DFT (LDA) predicts that AlMn4W in F-43m has a density of states within about 0.4 eV of the Fermi level of 1.296 states/eV per atom and a largest spin moment on one atom of 0.000 μB.
DFT-PBEsol gives CaPd3Al2 in P6/mmm a bulk modulus of 118 GPa.
DFT-r2SCAN predicts that a neutral O interstitial in La6RhZn2 in P-62m (27-atom cell, from the pure elements) has a formation energy of -5.30 eV.
r²SCAN-L gives substitutional Bi on the Sn site (BiSn) in SnRh3 in I4/mmm (substituted fraction x = 1/8) (remark: doubtful: it includes the strain energy of another functional's geometry) a substitution energy of 1.27 eV.
r²SCAN+D3(BJ)-ATM+SOC predicts that the (10-10) Ga2IrBa surface in P63/mmc (t_film = 7.4 Å) has a surface energy of 1.12 J/m2.
OFR2 gives WTaS2Te2 in P3m1 (remark: doubtful: the average over energy may be far from the value at the Fermi level itself, and can even change the other way) a density of states within about 0.4 eV of the Fermi level of 0.490 states/eV per atom.
mBEEF gives the (1 0 0) Au3Zr surface in Pmmn (t_film = 4.8 Å) a work function of 4.67 eV.
DFT-PBEsol predicts that Ge5Sb3 in Pm-3m has a volume of 22.5 Å³/atom.
DFT-r2SCAN predicts that the (1 0 0) TaTi surface in P4/nmm (t_film = 11.4 Å) has a calculated band gap of 0.00 eV.
DFT-r2SCAN predicts that a neutral Ga vacancy (site 5 of 5) in Ga5AlN4As2 in Cm (36-atom cell) has a mean outward shift of the defect site's first shell of neighbours of 0.409 Å and a largest shift of a host atom of 0.446 Å.
r²SCAN+D3(BJ)-ATM predicts that Zn2Sr3Ba in C2/m has a formation energy of -0.11 eV/atom.
DFT-r2SCAN gives a neutral Cu self-interstitial (Cu_{i}) in AuCuBa2O4 in P4/mmm (supercell size: 32 atoms) a spin polarisation near the Fermi level of -0.15 % and a largest spin moment on one atom of 0.311 μB.